Calculated properties

HSE06 hybrid DFT run on V2Fe (P-3m1), at 2.5 GPa finished: density of states within about 0.2 eV of the Fermi level = 0.253 states/eV per atom
r²SCAN+D3(BJ)-ATM run on MgLa2Al7 (P-4m2) finished: density of states within about 0.2 eV of the Fermi level = 0.505 states/eV per atom
HSE06+D3(BJ) run on ReWS3Se (P3m1) finished: density of states within about 0.2 eV of the Fermi level = 0.344 states/eV per atom, shear modulus (Hill average) = 51.66 GPa, Young's modulus (Hill average) = 125.8 GPa, elastic constant C11 = 224.2 GPa, elastic constant C12 = 26.97 GPa, elastic constant C13 = 36.00 GPa
r2SCAN meta-GGA run on Cu3InC (Pm-3m), on the lattice of Ni3InC finished: density of states within about 0.2 eV of the Fermi level = 0.264 states/eV per atom
r2SCAN meta-GGA run on Ge3C (P3m1), -0.8% biaxial strain in the (10-10) plane finished: density of states within about 0.2 eV of the Fermi level = 0.137 states/eV per atom, Drude plasma energy (mean over directions) = 2.316 eV, resistivity times mean free path, ρλ (mean over directions) = 49.95 10⁻¹⁶ Ω m², energy relative to the unstrained cell = 1.602 meV/atom, mean in-plane stress, positive in tension = -1.895 GPa, mean Fermi velocity = 4.040 10⁵ m/s
r²SCAN+D3(BJ) run on ScTiP2 (R-3m), at 15 GPa finished: density of states within about 0.2 eV of the Fermi level = 0.434 states/eV per atom, mean Fermi velocity = 5.096 10⁵ m/s
r2SCAN meta-GGA run on Zr2Cu2GaAl (P-6m2), on the lattice of Zr2Pt2GaAl finished: density of states within about 0.2 eV of the Fermi level = 0.683 states/eV per atom, Drude plasma energy (mean over directions) = 4.636 eV, Drude plasma energy (in the basal plane) = 2.686 eV, Drude plasma energy (along c) = 7.074 eV, resistivity times mean free path, ρλ (mean over directions) = 10.63 10⁻¹⁶ Ω m², resistivity times mean free path, ρλ (in the basal plane) = 30.88 10⁻¹⁶ Ω m²
TM run on Y3AlN (Pm-3m), +1.6% biaxial strain in the (111) plane, other dimensions held finished: density of states within about 0.2 eV of the Fermi level = 0.423 states/eV per atom, energy relative to the unstrained cell = 7.498 meV/atom, mean in-plane stress, positive in tension = 3.487 GPa
r2SCAN meta-GGA run on Ba4Pt (Pm-3m) finished: density of states within about 0.2 eV of the Fermi level = 0.755 states/eV per atom, Drude plasma energy (mean over directions) = 2.631 eV, resistivity times mean free path, ρλ (mean over directions) = 29.67 10⁻¹⁶ Ω m²
HSE06 hybrid DFT run on Zn2AgB (R3m) (remark: doubtful: the k-mesh, or the interpolation on it, may be too coarse) finished: density of states within about 0.2 eV of the Fermi level = 0.277 states/eV per atom, mean Fermi velocity = 8.221 10⁵ m/s
optB88-vdW run on Ta2W3Ti2 (R-3m) finished: density of states within about 0.2 eV of the Fermi level = 1.223 states/eV per atom
PBEsol+SOC run on V2Ag3Zn (P4/mmm), on the lattice of V2Pt3Zn finished: density of states within about 0.2 eV of the Fermi level = 0.957 states/eV per atom